Bi(TeO₃)F (P2₁, #4) by r²SCAN+D4 => magnetization M 0.00 μB/atom